Crystal; Functional; Remark; Result
isolated O adatom on Ir(111); r²SCAN+rVV10; this method missed its lab check on barriers; ΔE_hop, easy direction 0.584 eV
single Co atom adsorbed on Cu(100) at a biaxial strain of −1.5%; DFT (PBEsol); not checked against measurements; "ΔE_hop, easy direction 0.721 eV; E_a for exchange with a surface atom 1.005 eV"
a single Ru adatom on W(110) with Pd in a quarter of its top layer; DFT (PBEsol); "not checked against measurements; the added element's arrangement is assumed"; "ΔE_hop, easy direction 1.464 eV; E_a for exchange with a surface atom 1.646 eV"
isolated Ru adatom on 2 ML of pseudomorphic Pd on Mo(110); DFT (PBEsol); "not checked against measurements; the adatom is metastable, as it's lower once it enters or rearranges the surface; the adatom is partly embedded, or the surface buckles under it; probably depends on the cell's size; the added element's arrangement is assumed"; "ΔE_hop, easy direction 0.820 eV; E_a for exchange with a surface atom 0.491 eV"